tetragonal CuPdSn (space group I4/mmm, no. 139) | MACE-MPA-0 (machine-learned potential) | arithmetic mean of the Voigt and Reuss shear moduli 29.73 GPa | Young's modulus (Voigt–Reuss–Hill average) 81.44 GPa | elastic tensor component C$_{11}$ 128.5 GPa | elastic tensor component C$_{12}$ 89.90 GPa | elastic tensor component C$_{13}$ 90.61 GPa | elastic tensor component C$_{33}$ 139.1 GPa
Zr2Ti2Mn3Rh (space group P4/mmm), 4 + 4 superlattice | PET-OMat-S (machine-learned potential) (remark: doubtful: it relaxed to a cell whose proportions differ from the given one's by over 8%) | arithmetic mean of the Voigt and Reuss shear moduli 52.97 GPa | Young's modulus (Voigt–Reuss–Hill average) 142.0 GPa | elastic tensor component C$_{11}$ 249.1 GPa | elastic tensor component C$_{12}$ 88.86 GPa | elastic tensor component C$_{13}$ 101.5 GPa | elastic tensor component C$_{33}$ 255.3 GPa